Calculated properties

r2SCAN gives cubic Cs2KTlF6 (Fm-3m) a mean Cs Bader volume of 36.5 Å3, a mean K Bader volume of 17.8 Å3, a mean Tl Bader volume of 14.6 Å3 and a mean F Bader volume of 17.0 Å3.
r2SCAN predicts that orthorhombic Ca3AlP3 (Pnma) has a me* of 0.40 m_0.
r2SCAN predicts that Sr2MgIn7 (P-4m2) has a Bader partial charge averaged over Sr sites of 1.40 e, a Bader partial charge averaged over Mg sites of 1.39 e and a Bader partial charge averaged over In sites of -0.60 e.
r2SCAN predicts that tetragonal Y2MgRh4Ga3 (P-4m2) has a real permittivity ε′ at 633 nm of -3.3 and an Im(ε) at 633 nm of 19.